Calculated properties

Calculations on W3NbC4 in Cmm2 with r2SCAN yield a volume of 10.7 Å³ per atom.